The (011) facet of Ba5B3O9Cl [C2221] was studied in r2SCAN, where its surface formation energy equals 0.76 J/m^2.

CuCdAlS3 [Cm] was studied in r2SCAN, where its E_f equals -0.89 eV/atom.

Within r2SCAN, potassium gadolinium tungstate [C2/c] is found to have an elastic shear modulus of 45 GPa and a Young's modulus E of 116 GPa.

Within r²SCAN+rVV10, CaCs2Se2 [Ibam] is found to have a ρ of 3.75 g/cc, an E_compound − E_competing phases of 59 meV/atom and a cohesive energy of 3.50 eV/atom.

The (010) facet of RuTi3 [Immm] was studied in r2SCAN, where its surface formation energy equals 2.22 J/m^2.

Within r2SCAN, FeCo2Al4 [I4/mmm] is found to have an E_f of -0.33 eV/atom.

The (110) facet of ordered Ge0.5Si0.5S2 [I222] was studied in r2SCAN, where its VBM depth below vacuum equals 6.63 eV.

The (111) surface of ScMn4Al8 [I4/mmm] was studied in r2SCAN, where its surface formation energy equals 1.62 J/m^2.

Ruddlesden-Popper ZrSr2O4 was studied in r²SCAN+rVV10, where its E_f equals -3.44 eV/atom.

Within HSE06, as a correction to r²SCAN+rVV10, the (100) surface of CoAl2O4 [Fd-3m] is found to have an ionization energy (HSE06) of 5.47 eV and a HSE06 electron affinity of the most stable surface of 0.38 eV.

The (011) facet of RhYO3 [Pnma] was studied in r2SCAN (remark: may be polar), where its surface formation energy equals 2.11 J/m^2.

Within r²SCAN+rVV10, the (021) surface of W2N3 [Cm] is found to have a surface formation energy of 2.86 J/m^2.

Within r2SCAN, Sc2AsS [R-3m] is found to have an elongation of the Wulff shape of 1, a Wulff shape flatness of 1.002, a relative area of the most exposed facet family in the Wulff construction of 100 %, a weighted surface energy of the Wulff shape of 0.66 J/m^2, a 5 nm particle formation energy of -1.754 eV/atom and a sphericity (Wulff construction) of 0.81.

Ca7Ge3N2 [Cmmm] was studied in HSE06, where its calculated energy band gap equals 0.00 eV.

Within r2SCAN, the (10-11) facet of AlFe5Mn2 [R-3m] is found to have a work function φ of 4.04 eV.

Li_i in GaHg2AgS4 [I-42m] was studied in a hydrogen-like model (on r²SCAN's band mass) (remark: a hydrogen-like estimate), where its donor CTL below the CB minimum equals 0.01 eV and its deepest defect level measured from the nearest band edge equals 0.01 eV.

Pd2La2O7 [Fd-3m] was studied in the study of doping limits (r²SCAN, against HSE06's band edges), where its depth of the n-type pinning level below the bottom of the conduction band equals -0.617 eV and its Fermi-level limit for hole doping, measured upward from the top of the valence band equals 0.25 eV.

BiLuS3 [Pnma] was studied in HSE06, where its calculated minimum vertical gap between the valence and conduction bands equals 2.71 eV and its calculated E_gap with SO coupling equals 1.87 eV.

SrSi4O9 [P-6c2] was studied in r2SCAN, where its net magnetic moment μ equals 0.00 μ_B/atom.

WBi5Ag18Se18 [P3] was studied in r²SCAN+rVV10, where its maximum local magnetic moment equals 1.48 Bohr magnetons, its saturation magnetization equals 0.00 T and its energy by which FM order is favored over the best competing order equals -56 meV per magnetic atom.

Within PBEsol, the (211) facet of platinum(II) oxide [P42/mmc] is found to have a work function φ of 5.78 eV.

The (11-1) facet of Pb3BiP3O12 [Cc] was studied in r2SCAN, where its surface formation energy equals 0.57 J/m^2.

Al12Ca [I4/mmm] was studied in r2SCAN, where its elastic shear modulus equals 32 GPa and its Young's modulus E equals 85 GPa.

CuGeSiP3 [Cm] was studied in HSE06, where its calculated energy band gap equals 0.38 eV.